Hf₃Fe (Pnma, #62) was studied in MACE-MPA-0 (machine-learned potential), where its incompressibility equals 109 GPa.
Within MS-B86bl, Y₃RhZn₂ (P4/mmm, #123) is found to have a mean atomic volume of 21.9 A^3/atom.
TiAg (P4/mmm, #123) was studied in rev-vdW-DF2, where its θ_D from the mean sound velocity equals 286.6 K.
Within WC, In₂Se (C2/m, #12) (remark: doubtful: it includes the strain energy of another functional's geometry) is found to have a total-energy difference E − E_Pnnm of -58.43 meV per atom.
Nb₂GaSn₃ (Fdd2, #43) was studied in DFT-HSE06, where its mean atomic volume equals 21.6 A^3/atom.
CoPdNi₆ (P-6m2, #187) was studied in DFT-PBEsol, where its mean atomic volume equals 11.0 A^3/atom.
Within PET-OMat-S (machine-learned potential), Al7NAs6 (R3m) is found to have a mean atomic volume of 21.6 A^3/atom.
H₂AlCl₅ (P1, #1) was studied in r2SCAN+D3(BJ) (remark: doubtful), where its hole effective mass (harmonic mean over directions) equals 4.656 m0.
Within HSE06+BSE, 4H-SnS₂ (P6₃mc, #186) is found to have a median photon energy hν for optical transitions of 5.542 eV.
CdTiBr6 (R-3) was studied in DFT-PBEsol, where its photon energy at which the absorption coefficient reaches 10 μm⁻¹ equals 1.498 eV, its power reflection coefficient at 589 nm equals 31.92 %, its real part of the complex refractive index at 589 nm equals 2.321, its 589 nm extinction coefficient equals 1.615, its real part of the complex refractive index at 193 nm equals 2.001 and its 193 nm extinction coefficient equals 0.452.
TiCoSi (P-62m, #189) (biaxial ε_∥ = -1.5%, (10-10) plane) was studied in MACE-MPA-0 (machine-learned potential), where its mean atomic volume equals 12.8 A^3/atom.
Within DFT-r2SCAN, NiPd₂Fe (P4/mmm, #123) (biaxial ε_∥ = -1%, (001) plane) is found to have a DOS within ~0.2 eV of E_F of 0.607 states/eV per atom, a spin polarization P close to the Fermi level of -58.63 %, a maximum spin magnetic moment on a single atom of 3.473 μB, a m_L (most magnetic element) of 0.055 μB, an E_strained − E_unstrained of 1.953 meV per atom and an average in-plane normal stress (+ tensile, − compressive) of -2.281 GPa.